an optimally tuned hybrid with spin-orbit coupling predicts that Cd2ZnGe3O9 [P-3, trigonal] has a calculated band gap of 4.3 eV.

r2SCAN+rVV10 gives Mg3Si2Te6 [P-31c, trigonal] a calculated band gap of 1.8 eV.

DFT-r2SCAN gives Tl2FeBrF4 [P4/mmm, tetragonal] a calculated band gap of 1.6 eV.

DFT-r2SCAN gives AcAlSi2 [P-3m1, trigonal] a calculated band gap of 0.0 eV.